First-principles data

## 3C-SiC [F-43m], Sb on C's site, charge +1
r2SCAN + T-matrix results
remark: not checked against measurements; the defect's scattering is probably a little low; a charged defect's resonance can depend on the cell's size
lowest resonant phonon-scattering frequency (sharp or broad, from the scattering phase shifts): 4.2 THz

## diamond (carbon), oxygen substitutional, -1 charge state with 1 unpaired e⁻
PBEsol (partly with r2SCAN force constants) + T-matrix results
remark: not checked against measurements; leaves out scattering by the defect's spin or reorientation; rough, as its spin state depends on the k-points
lowest resonant phonon-scattering frequency (sharp or broad, from the scattering phase shifts): 8.6 THz